Simulation summary

Formula & Space group & Case & Theory & Remark & Result \\
\hline
Ta-Ir-Al compound Ta2IrAl3 & P6_3/mmc, no. 194 & under 8 GPa pressure & r2SCAN-L & - & density of states within about 0.4 eV of the Fermi level 0.505 states/eV per atom \\
Hf-Mn-Ga compound HfMn3Ga8 & P3m1, no. 156 & - & r2SCAN & - & density of states within about 0.4 eV of the Fermi level 0.393 states/eV per atom; spin polarisation near the Fermi level -9.87 %; largest spin moment on one atom 3.969 μB \\
Hf-Co-Sn compound HfCo2Sn & P4_2/mmc, no. 131 & spin-unpolarized & r2SCAN & - & density of states within about 0.4 eV of the Fermi level 0.870 states/eV per atom \\
SnIr3O8 (tin iridium oxide) & Immm, no. 71 & - & r2SCAN & - & density of states within about 0.4 eV of the Fermi level 0.448 states/eV per atom \\
Ta6CrOsRu4 & Immm & - & LDA & - & density of states within about 0.4 eV of the Fermi level 0.889 states/eV per atom \\
Li7Mn5O12 & P2/m & -2% biaxial strain in the (100) plane & r2SCAN & doubtful: the run may have ended in a false, metastable or unconverged electronic or spin state & density of states within about 0.4 eV of the Fermi level 0.332 states/eV per atom; spin polarisation near the Fermi level 37.58 %; largest spin moment on one atom 3.527 μB \\
LaGd3Cd12 & P-6m2 & - & HSE06 & - & density of states within about 0.4 eV of the Fermi level 0.458 states/eV per atom; spin polarisation near the Fermi level -6.99 %; largest spin moment on one atom 7.252 μB \\
Mn-Co-Pt-Ni compound Mn3Co2PtNi2 & Fmm2, no. 42 & +2.4% biaxial strain parallel to (001), zero out-of-plane strain & HSEsol & doubtful: the run may have ended in a false, metastable or unconverged electronic or spin state & density of states within about 0.4 eV of the Fermi level 0.340 states/eV per atom; largest spin moment on one atom 4.035 μB \\
Mg3W2N6 & I4/mmm & - & TASK & - & density of states within about 0.4 eV of the Fermi level 0.059 states/eV per atom \\
YbFe2Ge2 (ytterbium iron germanide) & I4/mmm, no. 139 & ferromagnetic (110) planes stacked antiferromagnetically & PBEsol & - & density of states within about 0.4 eV of the Fermi level 2.891 states/eV per atom; largest spin moment on one atom 1.163 μB; energy relative to the ferromagnetic start 7.29 meV per Fe atom \\
Ti-Ta-Co compound TiTa3Co8 & P3m1, no. 156 & - & PBEsol & - & density of states within about 0.4 eV of the Fermi level 1.394 states/eV per atom; spin polarisation near the Fermi level -6.36 %; largest spin moment on one atom 0.391 μB \\
Fe13Ge3 (iron germanide) & Pm-3m, no. 221 & - & mBEEF & - & density of states within about 0.4 eV of the Fermi level 0.681 states/eV per atom; spin polarisation near the Fermi level -45.34 %; largest spin moment on one atom 2.755 μB \\
In-Pd-Sn-Pb compound In4Pd6SnPb & C2/m, no. 12 & - & HSE06 & - & density of states within about 0.4 eV of the Fermi level 0.245 states/eV per atom \\
Hf-Pd-Ag-Au compound Hf4Pd2AgAu5 & I4mm, no. 107 & ordered I4mm structure with 10% unlike-atom pairs & PBEsol & - & density of states within about 0.4 eV of the Fermi level 0.340 states/eV per atom; energy relative to the I4mm order with 40% unlike pairs 5.925 meV/atom \\
Fe-Ni-Ga-Sn compound Fe2Ni12GaSn & I4/mmm, no. 139 & - & r2SCAN & - & density of states within about 0.4 eV of the Fermi level 0.562 states/eV per atom; spin polarisation near the Fermi level -47.41 %; largest spin moment on one atom 3.163 μB \\
simple hexagonal silicon & - & input structure: Cmcm, No. 63 & GFN1-xTB (tight binding) & - & density of states within about 0.4 eV of the Fermi level 0.550 states/eV per atom; energy relative to the P6/mmm structure 4.65 meV/atom \\
Ge3Sc2Se2Te4 & R3m & - & OFR2 & - & density of states within about 0.4 eV of the Fermi level 0.206 states/eV per atom \\
Mg2Pb3SnS6 (magnesium lead tin sulfide) & P3m1, no. 156 & - & TM & - & density of states within about 0.4 eV of the Fermi level 0.051 states/eV per atom \\
NPRu & Pmn2_1, no. 31 & ordered Pm structure & N12 & - & density of states within about 0.4 eV of the Fermi level 0.210 states/eV per atom \\
MoSeTe & P1, no. 1 & - & rev-vdW-DF2 & - & density of states within about 0.4 eV of the Fermi level 0.333 states/eV per atom \\
Ta3MnO8 & Cm & on the lattice of V3MnO8 & r2SCAN & - & density of states within about 0.4 eV of the Fermi level 0.142 states/eV per atom; spin polarisation near the Fermi level -63.39 %; largest spin moment on one atom 3.694 μB \\
ZrTa2Fe3 & P4/mmm & spins alternating (110) planes & TM & - & density of states within about 0.4 eV of the Fermi level 0.812 states/eV per atom; largest spin moment on one atom 0.952 μB \\
C2Mn6O & P4_2/mnm, no. 136 & - & r2SCAN+rVV10 & - & density of states within about 0.4 eV of the Fermi level 0.454 states/eV per atom; spin polarisation near the Fermi level -8.26 %; largest spin moment on one atom 2.947 μB \\
KMoOsO6 (potassium molybdenum osmium oxide) & P-31c, no. 163 & - & N12 & - & density of states within about 0.4 eV of the Fermi level 0.370 states/eV per atom; spin polarisation near the Fermi level 17.34 %; largest spin moment on one atom 1.562 μB \\
Ta-Nb-Mo compound TaNb2Mo3 & I4/mmm, no. 139 & - & LDA & - & density of states within about 0.4 eV of the Fermi level 0.706 states/eV per atom \\
CrBiTe2 (chromium bismuth telluride) & R-3m, no. 166 & under 1.5 GPa pressure & r2SCAN & - & density of states within about 0.4 eV of the Fermi level 0.293 states/eV per atom; largest spin moment on one atom 3.138 μB \\
Ta-W-Fe compound Ta2WFe & P4/mmm, no. 123 & ferromagnetic configuration & WC & doubtful: the run may have ended in a false, metastable or unconverged electronic or spin state & density of states within about 0.4 eV of the Fermi level 0.815 states/eV per atom; largest spin moment on one atom 0.000 μB \\
C6CrMo2NbW2 & Cm, no. 8 & (001) in-plane biaxial strain of -2.4% & HISS & - & density of states within about 0.4 eV of the Fermi level 0.212 states/eV per atom; energy relative to the unstrained cell 32.58 meV/atom; mean in-plane stress, positive in tension -22.33 GPa \\
U-Rh-Ga compound URh2Ga2 & Fmmm, no. 69 & - & LDA & - & density of states within about 0.4 eV of the Fermi level 1.754 states/eV per atom; largest spin moment on one atom 1.889 μB \\
As2B7N3Sb2 & R3m, no. 160 & - & TASK & - & density of states within about 0.4 eV of the Fermi level 0.079 states/eV per atom \\
HfTa2Pt2S10 (hafnium tantalum platinum sulfide) & C2/m, no. 12 & (001) in-plane biaxial strain of +4.5% & LDA & - & density of states within about 0.4 eV of the Fermi level 0.342 states/eV per atom \\
Ti-Fe-Pt compound Ti2FePt9 & P4/mmm, no. 123 & - & HSE06 & not the ground state & density of states within about 0.4 eV of the Fermi level 0.338 states/eV per atom; spin polarisation near the Fermi level -28.55 %; largest spin moment on one atom 3.871 μB \\